DFT results

According to r2SCAN, LaCu (Pnma) (no spin) has a ΔH_f of -0.16 eV/atom.
At the r2SCAN level, a (3 1 0) slab of La4In (No. 87) shows a γ_surf of 0.81 J/m^2.
According to r2SCAN+U, the (012) surface of Ba4Ti11O26 (P1) has a γ_surf of 0.89 J/m^2.
At the r2SCAN level, orthorhombic FeSi2 shows a calculated band gap of 0.95 eV. When FeSi2 (Cmce) is measured, the band gap is 0.87 eV (β, orthorhombic, 298 K, direct).
At the HSE06 level, CuP4S3Br (No. 2) shows a calculated smallest direct gap of 3.11 eV.
At the r2SCAN+rVV10 level, Hf2ZrN4 (No. 62) shows a net spin moment of 0.00 μB/atom.
According to the RPA on a reaction (on r2SCAN's orbitals), K3Ir2H9 (No. 194) has a ΔE_RPA for H2 evolution of 0.27 eV per molecule.
According to r2SCAN+rVV10, a (0 2 1) slab of Na2PtSe2 (No. 36) has a γ_surf of 0.51 J/m^2.